DFT results

We ran r2SCAN+D3(BJ) on ZnBiI in Cmcm, orthorhombic (+0.8% uniaxial deformation along [001]) and found that its volume is 35.8 Å3/atom.
When Cu$_2$SnSiO$_6$ in Pmm2, orthorhombic is calculated with DFT (PBEsol) (remark: not the ground state; doubtful: it relaxed to a cell whose proportions differ from the given one's by over 8%; without LO-TO splitting), the top zone-centre optical mode is 891 cm⁻¹.